Computed values

amorphous InGaZnO4 of low density (4.75 g/cm³), Ga atom (bonded to 4 O at 1.78 to 1.92 Å), defect-free, quenched sample 5 / HSE06 on r2SCAN geometries (remark: such values missed their lab check; a learned potential made the glass) / ⁷¹Ga quadrupolar coupling constant C_Q -22.5 MHz
reaction Nb(N(CH3)2)2* → Nb(CH3NCH2)(N(CH3)2)* + H* on Si-terminated NbSi2(10-12) / rev-vdW-DF2 (remark: this method missed its lab check) / reaction barrier measured from the adsorbed reactant 1.17 eV
AlN(0001) with 3/4 ML NH₂ and 1/4 ML NH₃ on the top-layer Al atoms, reaction N-H* + Mo(cht)(CO)3 → N-Mo(CO)3(cht·H)* (Mo(cht)(CO)3 = tricarbonyl(cycloheptatriene)molybdenum), surface cell area 1.00 nm² / rev-vdW-DF2//r2SCAN+rVV10 (remark: r2SCAN+rVV10 missed its lab check on barriers; the polar slab has an unscreened field) / activation barrier relative to the adsorbed state 2.63 eV / ETS − E(separated reactants) 2.02 eV
gas-phase reaction Hf(NHMe)(NMe2)3 → HfH(NMe2)3 + HN=CH2 / r2SCAN-D4//PBE0-D3(BJ) (remark: not checked against measurements; the saddle lies below the separated products) / HTS − H_reactants at 298 K, single step 181.5 kJ mol⁻¹
reaction Co(CH2CHCH2)(CO)3(g) + 2 SiH4(g) → CoSi2(s) + 3/4 CH3CHCH2(g) + 3/8 C2H4(g) + 3 CO(g) + 7/2 H2(g) / RPBE//rev-vdW-DF2 (remark: this method missed its lab check, putting depositions too far uphill) / ΔE_elec of reaction 0.47 eV / free energy of reaction, ΔGr, at 200 °C and a partial pressure of 1 bar for each gas -2.54 eV / free energy of reaction, ΔGr, at 300 °C and a partial pressure of 1 bar for each gas -3.12 eV / free energy of reaction, ΔGr, at 400 °C and a partial pressure of 1 bar for each gas -3.71 eV
beta-Si₃N₄, Y on the Si site (Y(Si)), charge 0, spin 1/2, about Cs symmetry, nucleus: Si with 4 N at 1.65 to 1.78 Å, 3.72 Å from the atom with the most spin, mean of 2 alike / HSE (remark: the isotropic part lacks core polarization) / ²⁹Si isotropic hyperfine coupling constant 3.61 MHz / A_dip(²⁹Si) (A∥ = A_iso + 2A_dip) -0.19 MHz
hydrogen interstitial close to the amorphous HfO₂/amorphous In₃GaZn₂O₈ interface, on the a-In₃GaZn₂O₈ side, 3.0 Å from interface 1, bonds: 1 O at charge +1, 1 Hf and 1 Zn at charge -1 / HSE (remark: one site in one model; one charge is only metastable; the glass itself may hold the carrier; its depth differs with its charge; this method missed its lab check) / (+1/-1) charge transition level above the VBM of amorphous In₃GaZn₂O₈ 3.22 eV / EC − Et (+1/-1, a-In₃GaZn₂O₈) -0.96 eV / (+1/-1) charge transition level above the VBM of amorphous HfO₂ 3.52 eV / EC − Et (+1/-1, a-HfO₂) 2.04 eV
S substituting for Al at the metastable form of the coincidence interface of Al-terminated θ-CuAl2(001) with N-terminated WC-type TaN(0001), one impurity atom per 1.08 nm², near-coincidence match of 3:15 surface cells, in-plane rotation 15°, misfit accommodated by straining TaN 0.1% and -3.7% / r²SCAN (remark: not checked against measurements; an idealized interface, with no sites tried inside the TaN; the clean interface may be only metastable; a lower structure may exist; the fracture surfaces are metastable; the conductor would break within itself first) / EFS^seg, bulk CuAl₂ substitutional site to CuAl₂ fracture surface (negative if bound) -2.79 eV
amorphous SiO₂ with 4.1 OH/nm², reaction Mo(CO)6 → Mo(CO)5* + CO at a full inhibitor layer of bis(dimethylamino)dimethylsilane (bound by SiMe2(NMe2)2 + H* → SiC4H12N* + C2H7N; 2.1 per nm²), less one molecule per cell,, surface cell area 1.45 nm² / r2SCAN+rVV10 (remark: not checked against measurements; one patch of a glass that a learned potential made; the reference layer relaxed to a lower form; the slab has a lower form) / ETS − E(separated reactants) 0.83 eV / activation barrier relative to the adsorbed state 1.43 eV / transition-state destabilization by the inhibitor (positive if raised), inhibited minus uninhibited surface at their respective best sites 0.46 eV / ΔEr for forming the adsorbed products from the non-interacting reactants 0.66 eV / overall reaction energy, separated reactants to separated products 0.86 eV
the gas-phase dissociative electron attachment e⁻ + RhCp(C2Me2) → RhCp⁻ + MeC≡CMe, C2Me2: 2-butyne / r2SCAN-D4//ωB97X-D3(BJ) (remark: not checked against measurements) / thermochemical threshold at 0 K 2.11 eV
CaAu2Si2 (space group I4/mmm), r2SCAN structure / r2SCAN + SOC + Boltzmann transport with a constant relaxation time (remark: the same calculation in r2SCAN missed its lab check on Hall coefficients for a constant mean free path) / low-field ordinary Hall constant at 295 K for a field applied along the a direction (positive if hole-like) 0.162 ×10⁻¹⁰ m³/C / ordinary part of the weak-field Hall coefficient at 295 K for H//c (RH < 0 if electron-like) -0.244 ×10⁻¹⁰ m³/C / 295 K ordinary Hall coeff. (low field, avg. over directions, − for electrons, + for holes) 0.026 ×10⁻¹⁰ m³/C
SiCl₃N(CH₃)₂ adsorbed at the Ru/Si-terminated (110) face of CsCl-type RuSi / rev-vdW-DF2 (remark: this method missed its lab check) / ΔE_ads (negative for stable adsorption) -0.73 eV / formation energy w.r.t. CH₄(g), NH₃(g), SiH₄(g), HCl(g) and H₂(g) -1.82 eV
monoclinic HfO₂ (space group P2₁/c), C interstitial (Cᵢ), spin-polarized, total moment 1 μB at charge state +1 and 0 μB at charge state 0 / HSE (remark: such energies were too low in their lab check) / photon energy of vertical emission on electron capture at charge +1, if radiative 0.54 eV / vertical optical ionization energy, electron to the conduction band, initial charge state 0 3.54 eV
clean RuAl(110) surface, Co atom (bonded to 6 C, and to 2 Al and 2 Ru of the surface) of intact adsorbed CoCp2, surface coverage 1.00 nm⁻² / r2SCAN on r2SCAN+rVV10 geometries (remark: partly dissociated, with a bond stretched by over 18%; at best metastable, as a reacted form is lower) / ground-state partial charge on Co from Bader analysis 0.16 e / Co Bader charge (core-hole state, incl. hole charge) 0.13 e / ΔN_Bader of the adsorbate (core-hole state minus ground state, overestimates charge transfer) 0.88
W self-diffusion along the Σ7 (321)[-111] symmetric tilt grain boundary in bcc W / RPBE (remark: the same calculation in r2SCAN missed its lab check) / vacancy formation energy of W 2.05 eV / E_f(W_i) 2.17 eV
O vacancy in the vicinity of the a-SiO₂/a-Al₂O₃ interface, a-Al₂O₃ side, 2.1 Å from interface 2, site with 3 Al nearest neighbors / r²SCAN (remark: one site in one model; the glass itself may hold the carrier; the same calculation in HSE06 missed its lab check) / (0/-2) charge transition level above the VBM of amorphous Al₂O₃ 4.29 eV
tetragonal WSi₂ (space group I4/mmm), Ni diffusion by exchange with a vacancy, substituting for Si, as a complex with a vacant Si site / RPBE on r2SCAN geometries (remark: not checked against measurements; may not be converged with the cell's size; a lower, disordered structure isn't counted) / vacancy–solute binding energy, positive for attraction -0.38 eV
wurtzite GaN (space group P63mc), Sb on N's site, net spin 2 μB at charge +2 and 1 μB at charge +1 / HISS (remark: the spin is unsure) / total mass-weighted distortion ΔQ (+2/+1) 1.84 amu^½ Å / largest single-atom relaxation between charge states +2 and +1 0.10 Å
hexagonal BN, Au interstitial (Auᵢ), best-case growth conditions for incorporation, μ_Au = 0 eV with the elemental standard state as zero / r2SCAN+rVV10 with HSE06 band edges (remark: a lower state may be missing; not checked against measurements) / ΔEf(q = +1) with the Fermi energy at the VBM 1.94 eV / ΔEf(q = 0) with the Fermi energy at the VBM 5.11 eV / ΔEf(q = -1) with the Fermi energy at the VBM 8.59 eV / ΔEf(q = -2) with the Fermi energy at the VBM 14.48 eV / defect formation energy with EF halfway between the VBM and CBM 4.70 eV
additional rhodium atom in the amorphous Ta₄₀W₃₅Si₂₅ matrix, relaxed from the largest voids, site-averaged / RPBE on r2SCAN geometries (remark: the same calculation in r2SCAN missed its lab check; a learned potential made the glass; other atoms move most in some hops; the glass settled further at some sites; single hops understate the barrier to diffusion) / minimum migration energy for one hop 1.26 eV / insertion energy at the transition state of the easiest hop, with respect to bulk Rh 0.83 eV
Zr-doped rutile TiO₂ (4 Zr replacing Ti in 8 formula units), one quasi-random cell, stress-free, space group P1, the ideal rutile cell's axes a ≤ b, single domain at 0 K and fixed strain / GGA-PBEsol (remark: the same calculation in r2SCAN+rVV10 missed its lab check; the cell is polar, so this may be a frozen ferroelectric's response; undoped rutile TiO2 comes out much too soft) / min. principal dielectric constant (static) 45.7 / middle principal value of the diagonalised static permittivity tensor 149 / largest eigenvalue of the static dielectric tensor 214
gas-phase reaction Al(CH3)3 → Al(CH3)2 + CH3 / optB88-vdW//PBE0-D3(BJ) (remark: not checked against measurements) / enthalpy of reaction at 298 K 326.1 kJ mol⁻¹
anatase TiO2 with 2 La for Ti and 1 O vacancy in 16 formula units, lowest arrangement found, stress-free / r2SCAN+rVV10 (remark: this method missed its lab check; the rutile cell is partly reconstructed; the rutile cell can't hold a distortion that may lower it; the anatase cell is partly reconstructed; these methods wrongly put other TiO2 phases below rutile) / energy difference ΔE relative to the rutile structure -33.0 meV per formula unit
4H-SiC (space group P63mc), Co on C's site, 4H polytype, quasi-cubic (k) C site, charge -1, Co relaxed off the site, like an interstitial beside a vacancy, no free-carrier scattering, 1e20 defects/cm³, averaged over directions / PBEsol (partly with r2SCAN force constants) + T-matrix and Boltzmann transport (remark: the same calculation in r2SCAN missed its lab check on dopants that give free carriers; the defect's scattering is probably a little low; from a small supercell, whose images affect the defect strongly) / phonon heat conductivity at a temperature of 200 K 208 W m-1 K-1 / phonon heat conductivity at a temperature of 400 K 99.5 W m-1 K-1 / phonon heat conductivity at a temperature of 600 K 70.9 W m-1 K-1